PBE0-D3(BJ) predicts that gaseous [CoCl2]2 (remark: a ground state's spin is unsure) has an energy of the septet relative to the singlet of 3.3 kJ/mol.